{"compound": "LiLu2AgO4", "space_group": "#164", "method": "r2SCAN+rVV10", "atomic volume [Å³/atom]": 13.4}
{"compound": "Hg3Ti6N4", "space_group": "#194", "system": "(0001) surface", "method": "DFT-r2SCAN", "adsorption energy of intact H2O (r²SCAN) [eV]": -0.22}
{"compound": "Cs2Rb3Na2Ag8V5O20", "space_group": "#5", "method": "r2SCAN+rVV10", "ΔEf [eV/atom]": -1.81}
{"compound": "AuCrS2", "space_group": "#166", "method": "DFT-HSE06", "calculated bandgap [eV]": 1.81}